Crystal	System	Method	Remark	Result
interstitial O near the interface of SiO2 on Si3N4	5.5 Å into the amorphous SiO2 from interface 1, bonded to 2 Si at charge 0, bonded to 2 Si at charge -2, Fermi level at the VBM of amorphous Si3N4, against O2 molecules	HISS	one site in one model; not checked against measurements	E$_{form}$(q = -1) 3.09 eV
3C-SiC (F-43m) with P on 3.7% of the Si sites (1.8×10²¹ cm⁻³)	periodic array of neutral dopants, at the undoped r2SCAN lattice, no spin-orbit coupling	LAK on r2SCAN geometries	not checked against measurements	penetration of the Fermi level into the conduction band of the impurity-free host with as many electrons in a uniform positive background 0.699 eV
amorphous Ga-Zn oxide (Ga:Zn = 1:2)	O atom (bonded to 1 Ga and 3 Zn; 2.92 Å from the defect) at an O vacancy holding two H (charge 0; as two H on metals; the missing O was bonded to 2 Ga and 1 Zn; nearest metals Ga at 1.8 Å, Zn at 2.0 Å, Zn at 2.5 Å, Zn at 2.6 Å and Zn at 3.5 Å)	r2SCAN	not checked against measurements; a learned potential made the glass; includes a lasting rearrangement of the glass; with the core hole its sign may differ	initial-state O 1s binding energy relative to the average for oxygen in the defect-free film 0.31 eV; initial-state O 1s core-level binding energy shift relative to the same atom in the defect-free structure -0.17 eV
Si:As (Fd-3m, 3.12 at.% substitutional, N_As = 1.5×10²¹ cm⁻³)	periodic array of neutral dopants, at the undoped r2SCAN lattice	r2SCAN	the same calculation in HSE06 missed its lab check	change in optical m* on switching on spin-orbit coupling for the pristine host in the rigid-band approximation (RBA) at the same n-type carrier density 0.0 %